A (1 1 0) slab of AlGa<sub>2</sub>Sc (space group P4/mmm) was studied in r2SCAN, where its WF equals 4.1 eV. OSi<sub>8</sub>Y (space group P-3m1) (temperature: 300) was studied in Boltzmann equation in PET-MAD, on a structure that the potential relaxed and DFT didn't, where its mean LTC at 300 K (phonon Boltzmann equation, machine-learned force field) equals 28.80 W m-1 K-1, its MLIP-BTE lattice thermal conductivity κ<sub>L</sub> in the best-conducting direction at 300 K equals 36.78 W m-1 K-1, its min. principal κ<sub>L</sub> (300 K, BTE, MLIP) equals 12.83 W m-1 K-1, its highest-to-lowest directional ratio of lattice thermal conductivity κ<sub>l</sub> at 300 K obtained by solving the BTE with a machine learning potential (MLP) equals 2.87, its average lattice thermal conductivity without isotope scattering at 300 K from the Boltzmann transport equation with a machine-learned interatomic potential equals 30.49 W m-1 K-1 and its mode-averaged relative phonon linewidth ⟨Γ/ω⟩ (MLFF + BTE, 300 K) equals 0.52 %. Within r2SCAN, a (2 3 0) slab of Ag<sub>2</sub>GeMgS<sub>4</sub> (space group Pc) (remark: perhaps lowered by a distortion) is found to have a surface energy γ of 0.4 J m⁻². NSn<sub>3</sub>Th (space group P4/nmm) was studied in r2SCAN+rVV10, where its net magnetic moment μ equals 0.0 μB per atom. O<sub>13</sub>Sc<sub>6</sub>Ti<sub>2</sub> (space group Amm2) was studied in LDA, where its atomic volume equals 12 Å³/atom. As<sub>2</sub>Ga<sub>2</sub>Ge (space group Imm2) was studied in r2SCAN+rVV10, where its ΔE<sub>f</sub> equals -0.3 eV atom⁻¹. Co3NiB2 (space group Pma2) was studied in r2SCAN, where its net magnetic moment μ equals 0.0 μB per atom. Within r2SCAN, AlAsSi<sub>4</sub> (space group Pmn2<sub>1</sub>) is found to have a net magnetic moment μ of 0.0 μB per atom.